According to rev-vdW-DF2, solid Zn2(C6H14O2PSe2)4 (C6H14O2PSe2 has SMILES CC(C)OP(=[Se])([Se-])OC(C)C) (molecular crystal, space group C2/c, 2 formula units per primitive cell) has a mean bond length ⟨d(Zn–Se)⟩ of 2.485 Å, a shortest intermolecular Se···H distance of 2.74 Å, a shortest intermolecular H···H distance of 2.26 Å and a shortest intermolecular C···H distance of 2.85 Å.